CHGNet 0.3.0 (machine-learned potential) run on tetragonal ordered Mo0.5W0.5O3 (P4/mmm, No. 123) finished: energy of mixing ΔE_mix (reference states: WO3 and MoO3, both in space group Pm-3m) = -5.632 meV per atom
PBE+D3(BJ) run on monoclinic ordered Hf0.5Zr0.5Br4 (P2, No. 3), neutral vacancy on the bromine sublattice (site 2 of 4), cell size N_atoms = 30 finished: net spin magnetic moment per cell = 1 Bohr magnetons, maximum local spin moment = 0.328 Bohr magnetons
PBEsol run on L12-ordered CuAu3, zinc-for-copper substitution, 1-in-8 replacement finished: N(E) within ~0.4 eV of E_F = 0.298 states/eV per atom
rev-vdW-DF2 run on orthorhombic titanium monosilicide (Cmmm, No. 65), zirconium-for-titanium substitution, 25% Zr doping finished: N(E) within ~0.4 eV of E_F = 0.558 states/eV per atom
PBEsol run on monoclinic AlGaInN3(100) (P21, No. 4), slab thickness = 9.8 Å finished: calculated electronic band gap = 1.35 eV
r2SCAN run on 2H-moly disulfide (P63/mmc, No. 194), bismuth-for-molybdenum substitution, doped at 1 in 8, biaxially strained by +1% in the (0001) plane (remark: doubtful) finished: net spin magnetic moment per cell = 1.018 Bohr magnetons
PBE run on Ag2Y3, (100) surface slab, thickness ≈ 8 Å, Cu substituted for the outermost Ag finished: N(E) within ~0.2 eV of E_F = 1.398 states/eV per atom
PET-OMat-S (machine-learned potential) run on trigonal YGe2InTe5 (P3m1, No. 156), neutral vacancy on the germanium sublattice (site 1 of 2), 36-atom supercell, elemental reference states (remark: doubtful: it includes the strain energy of another functional's geometry) finished: defect formation energy = 0.53 eV
vdW-DF run on rock-salt lead monosulfide, neutral vacancy on the sulfur sublattice, cell size N_atoms = 32 finished: calculated ε(lowest unoccupied) − ε(highest occupied) = 0.000 eV
HSE06@PBE run on Ge2SiP3 (Cm), sheet, 1 layer finished: calculated direct gap E_g,dir = 2.518 eV
MACE-MPA-0 (machine-learned potential) run on tetragonal CdPbSeS (I-4m2, No. 119) finished: formation enthalpy = -0.48 eV atom⁻¹
PBEsol run on rhombohedral cobalt monoaluminide (R-3m, No. 166) finished: net magnetic moment μ = 0.32 μB per atom
r2SCAN+rVV10 run on rock-salt zirconium(III) nitride (Fm-3m, No. 225), boron-for-nitrogen substitution, 1-in-16 replacement finished: N(E) within ~0.4 eV of E_F = 0.309 states/eV per atom
PBEsol+D3(BJ) run on 2H-carborundum, arsenic-for-carbon substitution, 1-in-24 replacement (remark: doubtful: it includes the strain energy of another functional's geometry) finished: substitution energy = 4.11 eV
PBE+D3(BJ) run on trigonal AlGaInAs3 (P3m1, No. 156) (remark: doubtful: it includes the strain energy of another functional's geometry) finished: formation enthalpy = -0.27 eV atom⁻¹
PBE run on monoclinic triiron tetraselenide(010), slab thickness = 6.8 Å finished: surface energy γ = 0.47 J m-2